Calculated properties

formula; symmetry; system; method; remark; formation energy with Fermi level in mid gap [eV]
Zn3Mg2SeS4; I-4m2, no. 119; substitutional Li on the Zn site, site 4e at 0 0 0.41, in the growth that favours it most; r²SCAN with HSE06 band edges; -; 0.09
stannite-type ZnCu2SiS4; -; substitutional Al on the Zn site, in the growth that favours it most; r²SCAN with HSE06 band edges; -; 0.94
Sr2BaO3; P-3m1, no. 164; Sr vacancy, in the growth that favours it most; r²SCAN with HSE06 band edges; further charges may be stable; 1.06
ordered Cd0.5Zn0.5Se; Pmn2_1, no. 31; substitutional Pm on the Cd site, in the growth that favours it most; r²SCAN+rVV10 with HSE06 band edges; -; 0.79
GeS; P2_1/m, no. 11; substitutional Ga on the Ge site, in the growth that favours it most; r²SCAN+rVV10 with HSE06 band edges; The perfect crystal gains by a distortion that a defect or a carrier set off in another calculation, so it is probably unstable at 0 K, and these numbers are for the undistorted form; 0.70
Cu3PSe4; I-42m, no. 121; Cu self-interstitial, in the growth that favours it most; r²SCAN with HSE06 band edges; further charges may be stable; 1.26
TbPO4; I41/amd; Mg on Tb's site, in the growth that favours it most; r²SCAN with HSE06 band edges; further charges may be stable; -0.33
SmCsSiS4; P2_12_12_1, no. 19; Cs vacancy, in the growth that favours it most; r²SCAN+rVV10 with HSE06 band edges; further charges may be stable; 0.01
3R-InAgO2; -; H interstitial defect, in equilibrium with the phases into which the crystal would decompose; r²SCAN with HSE06 band edges; -; 1.13
ordered GeSe0.25S0.75; P-1, no. 2; substitutional N on the Se site, in the growth that favours it most; r²SCAN+rVV10 with HSE06 band edges; further charges may be stable; 1.61
Mo2Se3S; P-6m2; Se vacancy, site 2g at 0 0 0.31, in the growth that favours it most; r²SCAN+rVV10 with HSE06 band edges; further charges may be stable; 1.77
MgS2O7; P-1, no. 2; substitutional C on the O site, site 2i at 0.22 0.52 0.86, in the growth that favours it most; r²SCAN with HSE06 band edges; -; 4.34